Simulation summary

Crystal, Symmetry, Case, Method, Result
RuP2O7, P-1, "(011) surface, ending in half a plane of O over P, half a plane of O and 2 O", r²SCAN, tensile surface stress averaged over directions 0.9 N/m
CoMoTeO6, "P21212, orthorhombic", "(001) slab, outermost layer 2 O, subsurface Mo, from the bulk band edges", HSE, ionization energy 8.09 eV
Na3VOS3, Cmc21, "(110) surface, ending in NaS over Na, from the bulk band edges", HSE, ionization energy 6.01 eV
HP-clinoenstatite magnesium metasilicate, -, phosphorus dopant on a silicon site, HSE, transition level above valence band (+1/-1) 4.91 eV; transition level below conduction band (+1/-1) 1.73 eV
Ba2YMoO6, P-1, "(1-10) surface, ending in O over YMoO2, from the bulk band edges", r2SCAN+U, ionization energy 4.05 eV
calcium telluride (Ca4Te3), "R-3m, rhombohedral", -, r2SCAN+rVV10, layer strain when freed -0.7 %; layer spacing in the crystal 14.36 Å; shortest contact between layers 4.07 Å
K2Zn(H2P2O7)2·2H2O, P-1, "F on O's site, site 2i at 0.05 0.21 0.77", HSE, transition level above valence band (+1/-1) 4.43 eV; transition level below conduction band (+1/-1) 2.70 eV
tantalum nickel phosphide (Ta2NiP), "P21/m, monoclinic", "(100) slab, outermost layer NiP, subsurface 2 Ta", r²SCAN, outer atoms move out from slab middle (Ni) -0.14 Å; outer atoms move out from slab middle (P) -0.04 Å